{"compound": "V_O + NH complex near the a-Al2O3/a-InGaZnO4 interface", "system": "2.0 Å into the a-Al2O3 from interface 1", "method": "HSE06", "remark": "one site in one model", "net spin moment (charge state 0) [μB]": 0.00}
{"compound": "Mo2N", "space_group": "I41/amd", "system": "Mn interstitial", "method": "PBEsol on r2SCAN geometries", "remark": "not checked against measurements; the host's order may not be its lowest; the perfect host can distort, which makes this less sure; a lower, rearranged form of the interstitial may be missing", "solution energy (against bulk Mn) [eV]": 4.04}
{"compound": "bare beta-Si3N4(0001)", "system": "etch step *NH2 + *NH → *N + NH3(g) (NH3 forming from NH2 and a neighbouring NH; once the site has reacted with 3 HF), simulation cell with a 1.50 nm² cross-section parallel to the surface", "method": "transition-state theory on RPBE//r2SCAN+rVV10", "remark": "not checked against measurements; the initial surface may have a lower form; the products lie above the transition state; the surface is metastable, as it has a lower form", "log10 of the rate constant of crossing the barrier in s⁻¹ (25 °C)": -0.5, "log10 of the rate constant of crossing the barrier in s⁻¹ (250 °C)": 5.4, "log10 of the rate constant of crossing the barrier in s⁻¹ (600 °C)": 8.7}
{"compound": "the aqueous oxidation of the Ge-H bond of Ge(GeH3)2(OH)-H (a cluster model of germanium) by H2O2", "system": "3 further explicit waters, etchant at 1 mol/L, one-step oxidation", "method": "ωB97M-V/C-PCM//B3LYP-D4", "remark": "this method missed its lab check", "Gibbs energy of the reactant complex relative to the separated reactants (25 °C) [kJ/mol]": 22.7, "Gibbs energy of the product complex relative to the separated reactants (25 °C) [kJ/mol]": -364.6}
{"compound": "the reaction BH* → B* + H* on Mo(110) precovered with 8.0 O per nm²", "system": "1.12 nm² cell", "method": "harmonic transition-state theory on optB88-vdW//rev-vdW-DF2", "remark": "the same calculation in rev-vdW-DF2 missed its lab check on clean surfaces' barriers; the barrier may be too high, as the path starts above the reactants' lowest state", "log10 of the forward rate constant in s⁻¹ (200 °C)": 6.3, "log10 of the forward rate constant in s⁻¹ (300 °C)": 7.5, "log10 of the forward rate constant in s⁻¹ (400 °C)": 8.2, "log10 of the backward rate constant in s⁻¹ (300 °C, per site at unit coverages)": 9.3}
{"compound": "amorphous InGaZnO4 (cooled at 270 K/ps)", "system": "O atom (neighbours Ga at 1.86 Å (which has 4 O), In at 2.12 Å (5 O), In at 2.13 Å (3 O); 2.79 Å from the defect) at an O vacancy holding one H (charge 0; as H on metal; the missing O was bonded to 2 In, 1 Ga and 1 Zn; nearest metals Ga at 1.8 Å, Zn at 1.8 Å, In at 2.3 Å, In at 3.5 Å and In at 3.6 Å)", "method": "LAK on r2SCAN geometries", "remark": "not checked against measurements; a learned potential made the glass; this form is never the stable one in HSE06", "isotropic ¹⁷O hyperfine coupling [MHz]": -37.5, "principal ¹⁷O hyperfine value (smallest in size) [MHz]": -27.8, "principal ¹⁷O hyperfine value (middle in size) [MHz]": -28.2, "principal ¹⁷O hyperfine value (largest in size) [MHz]": -56.4}
{"compound": "Si-C cleavage by F⁻(aq) in SiF3-CH2SiH3 (cluster model for SiC or SiCO)", "system": "associative pathway, 3 additional explicit waters, etchant concentration 1 mol/L", "method": "ωB97M-V/SMD//B3LYP-D4", "remark": "this method missed its lab check", "Gibbs energy of the reactant complex relative to the separated reactants (25 °C) [kJ/mol]": 34.0, "Gibbs energy of the first intermediate relative to the separated reactants (adduct, 25 °C) [kJ/mol]": -12.1, "Gibbs energy of the second transition state relative to the separated reactants (Si-O forms, 25 °C) [kJ/mol]": 10.1, "Gibbs energy of the second intermediate relative to the separated reactants (adduct, 25 °C) [kJ/mol]": 8.7, "Gibbs energy of the third transition state relative to the separated reactants (Si-C breaks and H transfer, 25 °C) [kJ/mol]": 110.7, "Gibbs energy of the product complex relative to the separated reactants (25 °C) [kJ/mol]": -100.5}
{"compound": "amorphous GeO2", "system": "reaction Ge-O + H2O → Ge-OH + H-O of one molecule with one Ge-O bond, lowest found in a search over such bonds", "method": "PBE0-D3(BJ) on r2SCAN+rVV10 geometries", "remark": "barely checked against measurements; a learned potential made the glass; probably about 0.2 eV too low, to judge by coupled cluster on molecules", "transition-state energy (relative to the free gas and the empty glass) [eV]": 0.16}
{"compound": "amorphous 4:2:3 indium-gallium-zinc oxide", "system": "O atom (bonded to 1 In, 2 Ga and 1 Zn at 1.86 to 2.25 Å), melt-quench model no. 6, without defects", "method": "LAK on r2SCAN geometries", "remark": "such values missed their lab check; a learned potential made the glass", "quadrupole coupling C_Q of ¹⁷O [MHz]": -2.29}
{"compound": "HfZrO4", "space_group": "Pc", "system": "pair made of a substitutional F impurity at the O site and the H interstitial, polar orthorhombic phase, Hf and Zr in alternate (001) planes, charge +1, spin 1/2, on the O site with 1 Hf and 2 Zr at a mean 2.11 Å, about C1 symmetry, nucleus: Hf with 7 O at 2.04 to 2.27 Å, 3.22 Å from the atom with the most spin", "method": "PBEsol on HSE06 geometries", "remark": "this charge is never the stable one", "net spin on the atom (in its Voronoi cell) [electrons]": 0.097}
{"compound": "the gas-phase ligand exchange MoOCl3 + AlH(CH3)2 → MoH(O)Cl2 + Al(CH3)2Cl", "method": "PBE0-D3(BJ)//ωB97X-D3(BJ)", "remark": "not checked against measurements", "reaction enthalpy at 298 K [kJ/mol]": -82.4}
{"compound": "amorphous InGaZnO4 capped with amorphous HfO2", "system": "Zn atom (bonded to 4 O at 1.93 to 2.16 Å; 2.2 Å from the defect's centre; 6.8 Å into the amorphous InGaZnO4 from the interface) at an O vacancy (charge 0; 6.5 Å into the amorphous InGaZnO4 from the interface) in a stack", "method": "r2SCAN ΔSCF on HSE06 geometries", "remark": "atoms' shifts narrowly missed their lab check; one small model of the interface", "core-level Zn 2p binding-energy shift (relative to the same atom without the defect) [eV]": 0.41}
{"compound": "MgPd5P", "space_group": "P4/mmm", "system": "(110) single crystal, transport along [1-10], fully diffuse surface scattering (p = 0)", "method": "r2SCAN + a Boltzmann size-effect model", "remark": "not checked against measurements; its bulk resistivity comes from a calculation that missed its lab check", "square-wire resistivity at 295 K (5 nm wide) [μΩ cm]": 54.5, "square-wire resistivity at 295 K (10 nm wide) [μΩ cm]": 33.9, "square-wire resistivity at 295 K (20 nm wide) [μΩ cm]": 23.0}
{"compound": "Pca2₁ Hf0.5Zr0.5O2", "system": "(111) thin film, in-plane biaxial strain +1%, one Hf16Zr16O64 quasirandom supercell, homogeneous ferroelectric switching along the polar/spacer layer-exchange path", "method": "r2SCAN+rVV10", "mean travel of the anions relative to the cations [Å]": 0.557, "effective charge of an anion over its travel [e]": -1.95}
{"compound": "vacant O site in amorphous In–Ga–Zn oxide (In:Ga:Zn = 1:1:4)", "system": "realization no. 2 of the 156-atom cell", "method": "r²SCAN", "remark": "a learned potential made the glass; not checked against measurements", "mean energy over all O sites, relative to the most stable form found (charge +2, each only locally relaxed) [eV]": 1.55, "standard deviation of the energy over all O sites (charge +2, each only locally relaxed) [eV]": 0.75}
{"compound": "am-In2O3", "system": "O atom (bonded to 3 In; 2.85 Å from the defect) at an O vacancy holding one H (charge +1; as H on metal; the missing O was bonded to 3 In; nearest metals In at 2.0 Å, In at 2.2 Å, In at 2.5 Å, In at 3.2 Å and In at 3.7 Å)", "method": "r²SCAN", "remark": "not checked against measurements; a learned potential made the glass; without the cell's charged background, about 0.2 eV higher per unit of positive charge; with the core hole its sign may differ", "initial-state O 1s binding-energy shift (relative to its element's mean in the defect-free film) [eV]": -0.15, "initial-state O 1s binding-energy shift (relative to the same atom without the defect) [eV]": 0.10}